orthorhombic nickel chromate in Cmcm
functional: r²SCAN+U shifted to the HSE06 gap
onset of direct absorption at 1 per μm: 3.20 eV
calculated onset above band gap: 0.04 eV
onset of direct absorption at 10 per μm: 3.56 eV
direct absorption at 589 nm: 0.00 per μm
efficiency of an ideal solar cell 0.5 μm thick by direct absorption: 2.8 %

triclinic V7S8 in P-1
functional: r²SCAN
shear modulus: 65.0 GPa
Young's modulus: 158 GPa
Poisson ratio: 0.22
density: 4.18 g/cm³
hydrostatic bulk modulus: 92.4 GPa
universal anisotropy index: 0.36
expt.: V7S8 (eliopoulosite, P3221): density 4.545 g/cm³ (single crystal, natural, about 6% Ni, Fe, Co, Mo for V, X-ray density)

monoclinic C2H4N4S in P21/c
functional: r²SCAN+rVV10
nearest neighbours (H–N): 1.01 Å
nearest neighbours (C–N): 1.32 Å
nearest neighbours (N–S): 1.67 Å

tetragonal Fe2Ge3 in P-4c2
functional: HSE06
remark: HSE06's gap comes out well under the semilocal one, so its electrons may have settled in another state
calculated least direct gap: 0.41 eV

K3LaO3 in Imma
functional: HSE06
calculated least direct gap: 2.48 eV
calculated band gap with spin-orbit coupling: 2.44 eV

trigonal RbLiPtBr6 in P312
functional: r²SCAN+rVV10
distance to the next valence band: 0.04 eV

orthorhombic ZrMn2BC in Cmcm
functional: r²SCAN
resistivity times mean free path along worst axis: 52.5 ×10⁻¹⁶ Ω m²

tetragonal Pd3Au4Bi in I4/mmm
functional: r²SCAN
field gradient Vzz (Bi): 33.1 ×10²¹ V/m²
field gradient's asymmetry (Bi): 0.00
quadrupole coupling size (Bi): 337 MHz
highest NQR line (Bi): 56.2 MHz

CaYAgTe3 in Pnma
functional: r²SCAN+rVV10
volume: 30 Å³/atom

monoclinic K2YSbTe4 in P2/m
functional: r²SCAN+rVV10
electron mass (along b): 0.15 m_e
electron mass (at 3° from a): 0.32 m_e
electron mass (at 3° from the normal to the ab plane): 0.64 m_e

Bi2Se3 in C2/m
functional: r²SCAN+rVV10
calculated least direct gap: 0.64 eV
calculated band gap with spin-orbit coupling: 0.37 eV
expt.: Bi2Se3 (phase not stated): band gap 0.3 eV (direct); Bi2Se3 (tetradymite, R-3m): band gap 0.27 eV (298 K)

tetragonal Ca2Au4Ga3Sb in P-4m2
functional: r²SCAN
nearest neighbours (Au–Ga): 2.48 Å
nearest neighbours (Au–Sb): 2.77 Å
nearest neighbours (Ca–Au): 3.36 Å

cubic Y4NiAl in F-43m
functional: r²SCAN
permittivity at 633 nm (ε1): 1.9
permittivity at 633 nm (ε2): 20

K2AuAsS4 in P21/m
functional: r²SCAN+rVV10
elastic constant (C46): 1.0 GPa

tetragonal ordered TiFeNiGa0.5Al0.5 in P-4m2
functional: r²SCAN
electrons per atom (filled shells, Ga 4s): 1.2
band centre from the Fermi level (filled shells, Ga 4s): -7.60 eV
electrons per atom (filled shells, Ga 4p): 2.8
band centre from the Fermi level (filled shells, Ga 4p): -3.49 eV
electrons per atom (filled shells, Al 3p): 2.7
band centre from the Fermi level (filled shells, Al 3p): -3.37 eV

LaMg6Ni6 in Immm
functional: r²SCAN
states at the Fermi level per eV per atom of its element (La 5d): 0.68
states at the Fermi level per eV per atom of its element (La 4f): 0.070
states at the Fermi level per eV per atom of its element (Ni 3d): 0.48

hexagonal Ti2FeAl3 in P63/mmc
functional: r²SCAN
mean Bader basin volume (Ti): 12.5 Å³
mean Bader basin volume (Fe): 24.7 Å³
mean Bader basin volume (Al): 13.5 Å³

triclinic NbAsO4 in P-1
functional: r²SCAN
elastic constant (C24): -6.8 GPa
elastic constant (C25): -0.7 GPa
elastic constant (C26): -0.1 GPa
elastic constant (C34): 7.9 GPa
elastic constant (C35): 7.4 GPa
elastic constant (C36): -0.9 GPa

tetragonal Nb2MnRh9 in P4/mmm
functional: r²SCAN
magnetisation: 0.24 T
spin polarisation at Fermi level: 24 %

tetragonal Sc4PdAl3 in P4/mmm
functional: r²SCAN
unscreened plasma energy of free electrons: 3.32 eV
least unscreened plasma energy over polarisations: 2.44 eV
lowest plasmon: 13.88 eV
plasmonic quality −ε1/ε2 at 633 nm: 0.15
sunlight absorbed by an opaque piece: 43 %
daylight through a 10 nm film: 22 %

ScHf3Co4 in Pmmm
functional: r²SCAN
electrons per atom (filled shells, Sc 3d): 1.9
band centre from the Fermi level (filled shells, Sc 3d): -2.05 eV
electrons per atom (filled shells, Hf 5d): 3.2
band centre from the Fermi level (filled shells, Hf 5d): -2.53 eV
electrons per atom (filled shells, Co 3d): 7.8
band centre from the Fermi level (filled shells, Co 3d): -2.29 eV

La2Co2Br in P-6m2
functional: r²SCAN
permittivity at 633 nm (ε1): 10
permittivity at 633 nm (ε2): 16

tetragonal V5W2Cr in I4/mmm
functional: r²SCAN
field gradient Vzz (W): -4.52 ×10²¹ V/m²
field gradient's asymmetry (W): 0.92
field gradient Vzz (Cr): 0.45 ×10²¹ V/m²
field gradient's asymmetry (Cr): 0.00
quadrupole coupling size (Cr): 1.63 MHz
highest NQR line (Cr): 0.814 MHz

orthorhombic BaMgInAl2 in Imm2
functional: r²SCAN
resistivity times mean free path along worst axis: 41.1 ×10⁻¹⁶ Ω m²